AuAl₂ (purple plague) (Fm3̄m, no. 225), 0.2 at.% excess Au by RPBE + dilute-defect thermodynamics (remark: the same calculation in r2SCAN missed its lab check on diffusion in compounds) -> apparent activation energy for diffusion by the Al vacancy mechanism at 300 °C, including vacancy formation and migration 1.73 eV, apparent activation energy for diffusion by the Au vacancy mechanism at 300 °C, including vacancy formation and migration 4.10 eV, Q_eff (300 °C, Al antisite-vacancy pair, formation + migration) 6.05 eV, Q_eff (300 °C, Au antisite-vacancy pair, formation + migration) 1.54 eV, Arrhenius activation energy of diffusion by Al interstitials at 300 °C, including defect formation and migration 2.72 eV, Arrhenius activation energy of diffusion by Au interstitials at 300 °C, including defect formation and migration 1.66 eV
CuAl2 (I4/mcm), 0.2 at.% excess Al by r²SCAN + dilute-defect thermodynamics (remark: this method missed its lab check on diffusion in compounds) -> effective activation energy for Al-vacancy-mediated diffusion in the basal plane at 300 °C (formation + migration) 2.02 eV, effective activation energy for Cu-vacancy-mediated diffusion in the basal plane at 300 °C (formation + migration) 1.78 eV, apparent basal-plane diffusion activation energy at 300 °C, Al antisite–vacancy complex mechanism, formation plus migration 1.87 eV, in-plane (basal) effective diffusion activation energy for interstitial Al at 300 °C, sum of formation and migration energies 2.17 eV, in-plane (basal) effective diffusion activation energy for interstitial Cu at 300 °C, sum of formation and migration energies 3.03 eV